PBEsol predicts that the band of the bend of OH bonded to Si (mixed with the Si-O stretch of OH bonded to Si; motion of the slab's own bonds; the higher in wavenumber of 2 such; 2 modes per cell) at the reacting site after the step O-SiMe3* + MoO2Cl2 → O-MoO2Cl* + SiMe3Cl (earlier: SiMe3(NMe2) binds at O-H and loses NMe2 as HNMe2) on hydroxylated α-cristobalite SiO₂(101) (single silanols, 4.9 OH/nm²) (1.6 nm² surface cell) (remark: not checked against measurements; the product may have lower forms) has an IR band intensity per simulation cell (electric field along the surface normal) of 68 km/mol.